formula  symmetry  case  theory  result
YIrSn  Pnma, orthorhombic  copper at the iridium position, 1/8 substitution  HSE  density of states within about 0.4 eV of the Fermi level 0.442 states/eV per atom
Zr$_{2}$TaSe$_{4}$STe  Cm, monoclinic  -  rVV10  density of states within about 0.4 eV of the Fermi level 0.426 states/eV per atom; shear modulus (Hill average) 21.17 GPa; Young's modulus (Hill average) 52.59 GPa; highest zone-centre vibration of the computed cell 290.8 cm⁻¹; energy of mixing from Zr2TaSe5Te and Zr2TaS5Te in the Cm structure 3.208 meV/atom; Poisson's ratio (Hill average) 0.242
Zr$_{3}$Ti$_{2}$NbN$_{6}$  P3m1, trigonal  -  HSE  density of states within about 0.4 eV of the Fermi level 0.309 states/eV per atom; shear modulus (Hill average) 170.3 GPa; Young's modulus (Hill average) 427.6 GPa; elastic constant C11 495.2 GPa; elastic constant C12 159.6 GPa; elastic constant C13 206.3 GPa
famatinite Cu$_{3}$SbS$_{4}$  -  manganese at the antimony position, 1/4 substitution  r²SCAN  density of states within about 0.4 eV of the Fermi level 0.391 states/eV per atom; spin polarisation near the Fermi level 17.16 %; net spin moment of the cell 2.579 μB; largest spin moment on one atom 3.704 μB
Ti4ZnInO2  P-6m2  neutral Ti-on-In antisite, 32-atom cell  v2-sregTM  density of states within about 0.4 eV of the Fermi level 0.621 states/eV per atom
CaV$_{4}$O$_{10}$  Pm, monoclinic  zirconium at the vanadium position (site 1 of 4), 1/8 substitution  BEEF-vdW  density of states within about 0.4 eV of the Fermi level 0.211 states/eV per atom; largest spin moment on one atom 0.732 μB
Ru$_{2}$Co$_{3}$  P3m1, trigonal  nickel at the ruthenium position (site 4 of 4), 25% Ni doping  GGA-PBEsol  density of states within about 0.4 eV of the Fermi level 1.178 states/eV per atom; spin polarisation near the Fermi level -11.00 %; net spin moment of the cell 7.736 μB; largest spin moment on one atom 1.673 μB
ScTiN  Pnma, orthorhombic  neutral scandium antisite on the titanium site, 24-atom supercell  HSE  density of states within about 0.4 eV of the Fermi level 0.494 states/eV per atom
Hf$_{8}$C$_{4}$N  R-3m, rhombohedral  bismuth at the hafnium position (3-fold site), 1/16 substitution  optB88-vdW  density of states within about 0.4 eV of the Fermi level 0.420 states/eV per atom
CaCu4In8  C2/m  -  r2SCAN+D4  density of states within about 0.4 eV of the Fermi level 0.304 states/eV per atom
Ca$_{2}$Ir$_{3}$Si  R-3m, rhombohedral  -  DFT-LDA  density of states within about 0.4 eV of the Fermi level 0.640 states/eV per atom
La$_{2}$Rh$_{2}$In$_{3}$  C2/m, monoclinic  gallium at the indium position (next to 2 In, 6 La and 4 Rh), 16.7% Ga doping  r2SCAN+SOC  density of states within about 0.4 eV of the Fermi level 0.606 states/eV per atom